DFT results

additional lithium atom in the amorphous TiO₂ matrix, charge +1, mean over cells
functional: DD-PBE0 on r²SCAN geometries
remark: not checked against measurements; a learned potential made the glass
migration energy barrier to a distance of 10 Å, referenced to the lowest site: 1.30 eV

gaseous Sn(NHMe)4, name: tetrakis(methylamido)tin
functional: ωB97M-V//ωB97X-D3(BJ)
E(cation//cation) − E(cation//neutral): -0.69 eV

Si(001)-2x1 with a chemisorbed H layer, band of the wag of GeH2 bonded to two Si (mixed with the twist of GeH2 bonded to two Si; 2 modes per cell) at the reacting site before the step H* + H* → H2(g) (with one atom from each of two neighbouring top atoms that aren't dimerised (GeH-H and GeH-H); each site atom also has an outer H), 2.4 nm² cell
functional: r²SCAN+rVV10
remark: not checked against measurements; this method's intensities are noisy on Si and Ge, and weak ones by twofold or more
infrared band strength per cell for out-of-plane polarisation: 0.0 km/mol

the gas-phase reaction BCl3(C2H4) → BCl3 + C2H4
functional: ωB97M-V//PBE0-D3(BJ)
remark: this method missed its lab check; a ligand is only loosely held
enthalpy of bond dissociation at 298 K: 7.1 kJ/mol
free energy change ΔG for the reaction at 298 K, 1 bar: -23 kJ/mol
free energy change ΔG for the reaction at 500 K, 1 bar: -48 kJ/mol
free energy change ΔG for the reaction at 700 K, 1 bar: -73 kJ/mol

LuPd₂Ge (No. 62), r2SCAN structure, axes c < b < a
functional: r²SCAN + SOC
(ρ₀λ)_a, constant mean free path: 42.4 ×10⁻¹⁶ Ω m²
resistivity–mean free path product for transport along b, constant-λ approximation: 21.8 ×10⁻¹⁶ Ω m²
ρλ along the c axis at constant λ: 45.2 ×10⁻¹⁶ Ω m²
resistivity times electron mean free path (same λ for all states, from the directional mean of the conductivity): 32.8 ×10⁻¹⁶ Ω m²

CaMgPb (No. 62), r2SCAN structure, axes b < a < c
functional: HSE06
remark: its Fermi surface is small, so slight doping could change this greatly
ballistic-limit conductance per cross-sectional area, current crossing the (111) plane: 0.00746 ×10¹⁵ S/m²

Nb (Im-3m), B migration by the interstitial mechanism, path: the lowest for long-range travel
functional: PBEsol
remark: an unconfirmed saddle; this method missed its lab check
pressure derivative of the migration barrier, dE_m/dP: 0.3 Å³

RhCl(PF₃) on Cl-precovered Rh(111) (6.0 Cl/nm²), 1.01 nm² cell
functional: r²SCAN+rVV10//rev-vdW-DF2
remark: the same calculation in rev-vdW-DF2 missed its lab check on clean surfaces; the layer rearranges into a higher form than its reference, and a lower one may exist; an adsorbed state may be short-lived; the slab's lower magnetic state isn't used
formation energy referenced to solid Rh and gas-phase HCl, HF, PH₃ and H₂: -2.26 eV
coverage-induced change in adsorption energy from the clean surface (positive if weaker): 1.60 eV

the gas-phase ion-pair formation e⁻ + Sc(SH) → Sc⁺ + SH⁻ + e⁻
functional: CCSD(T)//ωB97X-D3(BJ)
remark: not checked against measurements; a ground state's spin is unsure
thermodynamic threshold (T = 0 K): 7.49 eV

a 2-atom Sn cluster on hydroxylated α-Al2O3(0001), with 15.3 bridging OH per nm², lowest form found, unreacted with the surface
functional: rev-vdW-DF2
remark: the same calculation in r2SCAN+rVV10 missed its lab check; the program warned about an electronic state
mean adsorption energy per atom relative to free atoms (positive = exothermic): 2.08 eV

wurtzite GaN alloyed with Lu at 8.33% of the cation sites, (0001) film at -1% biaxial strain, one quasi-random Ga44Lu4N48 cell, single domain
functional: r²SCAN+rVV10
remark: this method missed its lab check
effective piezoelectric coefficient d33,f of a clamped film along the film normal: 2.35 pm/V

3C polytype of SiC (F-43m) in which indium substitutes for 1.56% of the carbon atoms (7.6×10²⁰ dopants per cm³), periodic array of neutral dopants, at the undoped r2SCAN lattice, no spin-orbit coupling
functional: LAK on r²SCAN geometries
remark: not checked against measurements
root-mean-square matrix element for hole scattering by dopants, multiplied by the cell volume, at wavevector transfer 0.62 Å⁻¹ and 0.14 eV from the band edge: 24 eV Å³

gaseous IrOBr2, name: dibromooxoiridium
functional: ωB97X-D3(BJ)
Ir–O distance: 1.658 angstrom
center–ligand internuclear distance R(Ir–Br): 2.320 angstrom
Br-Ir-Br bond angle: 119 degrees
bromine–iridium–oxygen angle: 121 degrees

cleavage of the germanium–hydrogen bond by aqueous F⁻ in germanium modeled as a GeH(GeH₃)₂–H cluster, no further explicit waters, etchant at 1 mol/L, direct path with no adduct
functional: ωB97M-V/SMD//B3LYP-D4
remark: this method missed its lab check; rough, as its top isn't a saddle; with so few waters the separated reactants lie too high, so the etchant seems too reactive; ωB97M-V's barriers for Ge and SiGe are far above those from measured etch rates
ΔG‡ at 25 °C (maximum rise in G from the reactants or any prior minimum): 113.2 kJ/mol
log10 of the per-bond transition state theory rate in s⁻¹ at 25 °C in 1 M etchant: -7.0
decimal logarithm of the second-order Eyring rate coefficient per bond in dm³ mol⁻¹ s⁻¹ at 25 °C and infinite dilution: -7.0

interstitial H in non-crystalline In-Zn oxide of metal ratio In:Zn = 5:1, 174-atom sample no. 4, Fermi level at the conduction band minimum, against ½H2
functional: HSE06 (relaxed in HSE06)
remark: a learned potential made the glass; the activation energy is too high, to judge by measurements
formation plus migration energy for long-range diffusion, from the lowest-energy site, charge state +1: -0.18 eV

LuNiC2 (Amm2), r2SCAN structure, axes a < b < c
functional: HSE06 + Boltzmann transport with a constant relaxation time
remark: the same calculation in r2SCAN missed its lab check on Hall coefficients for a constant mean free path; the lattice has imaginary phonons at 295 K in one or more functionals; a component's sign depends on the scattering that is assumed; so anisotropic that a polycrystal's value can lie far from the mean
ordinary low-field Hall coefficient R_H for B ∥ a at 295 K (negative for electrons): 47.1 ×10⁻¹⁰ m³/C
normal Hall coefficient at 295 K (low field along b, negative for n-type conduction): -0.907 ×10⁻¹⁰ m³/C
normal Hall coefficient at 295 K in a weak magnetic field parallel to c (negative for n-type conduction): 0.068 ×10⁻¹⁰ m³/C
ordinary Hall effect (OHE) coefficient averaged over orientations at 295 K (weak field, negative for electrons): 15.4 ×10⁻¹⁰ m³/C